First-principles data

antifluorite Rb2S (Fm-3m) was studied in derived from G0W0 with the Bethe-Salpeter equation (from r²SCAN), where its computed absolute difference between the optical band gap and 3.1 eV equals 0.14 eV. SrBePH (P4/nmm) was studied in derived from G0W0 with the Bethe-Salpeter equation (from r²SCAN), where its computed absolute difference between the optical band gap and 3.1 eV equals 1.01 eV. CsPH2 (P21) was studied in derived from G0W0 with the Bethe-Salpeter equation (from r²SCAN), where its computed absolute difference between the optical band gap and 3.1 eV equals 0.29 eV.